Simulation summary

[DFT-PBEsol] orthorhombic ordered Ge0.25Si0.75O2 (space group Cmmm, No. 65), neutral point defect Ge_{Si} (site 1 of 2), 24-atom cell, from the pure elements: formation energy = 3.10 eV
[BLYP] rhombohedral ordered Ge0.25Si0.75 (space group R-3, No. 148), neutral point defect V_{Ge}, 32-atom cell, Ge-rich (remark: doubtful: it includes the strain energy of another functional's geometry): formation energy = 1.31 eV
[MACE-MPA-0 (machine-learned potential)] tetragonal HfTaSi2 (space group P4/mmm, No. 123), neutral point defect V_{Hf}, 32-atom cell, from the pure elements: formation energy = 2.35 eV
[MACE-MPA-0 (machine-learned potential)] beta-MoSi2 (space group P6222, No. 180), neutral point defect Li_{i}, 27-atom cell, Mo-rich: formation energy = 3.18 eV
[vdW-DF-cx] rhombohedral ordered AlP0.5Sb0.5 (space group R3m, No. 160), neutral point defect Sb_{Al} (next to 3 P and 1 Sb), 28-atom cell, from the pure elements (remark: doubtful: it includes the strain energy of another functional's geometry): formation energy = 1.61 eV
[DFT-PBEsol] rhombohedral Ag2Al5 (space group R-3m, No. 166), neutral point defect Ag_{i}, 28-atom cell, Al-rich: formation energy = 3.02 eV
[DFT-r2SCAN] monoclinic Pt3NiSi4 (space group Pm, No. 6), neutral point defect V_{Pt} (site 3 of 3), 32-atom cell, from the pure elements: formation energy = 1.75 eV
[DFT (LDA)] Tl2WCl6 (space group Fm-3m), neutral W vacancy, 36-atom cell, from the pure elements: formation energy = 1.64 eV
[DFT-PBEsol] tetragonal Al2Rh (space group P4/mmm, No. 123), neutral point defect Rh_{i}, 24-atom cell, Al-rich: formation energy = -0.39 eV
[MACE-MPA-0 (machine-learned potential)] trigonal NbWS2Te2 (space group P3m1, No. 156), neutral point defect V_{Te} (next to 3 Nb), 24-atom cell, from the pure elements (remark: doubtful: it includes the strain energy of another functional's geometry): formation energy = 1.35 eV
[DFT-PBEsol] chalcopyrite CuGaS2 (space group I-42d), neutral Ga interstitial, 32-atom cell, from the pure elements: formation energy = 3.32 eV
[PBE+D3(BJ)] trigonal TiMoS3Se (space group P3m1, No. 156), neutral point defect Se_{Mo}, 24-atom cell, from the pure elements: formation energy = 5.51 eV
[DFT-PBEsol] trigonal AgCuAl (space group P3m1, No. 156), neutral point defect Ag_{Al}, 27-atom cell, from the pure elements: formation energy = 0.36 eV
[DFT (LDA)] Zn2SSe (space group P-4m2), neutral S vacancy, under -1% of biaxial strain in the (001) plane, 32-atom cell, from the pure elements (remark: doubtful: it includes the strain energy of another functional's geometry): formation energy = 4.35 eV
[PBE+rVV10L] trigonal TiPdGe (space group P31m, No. 157), neutral point defect Pd_{Ge} (next to 6 Pd and 3 Ti), 27-atom cell, from the pure elements (remark: doubtful: it includes the strain energy of another functional's geometry): formation energy = 1.42 eV
[PET-OMat-S (machine-learned potential)] CsCl-type CoFe, neutral point defect V_{Fe}, 32-atom cell, Co-rich: formation energy = 1.68 eV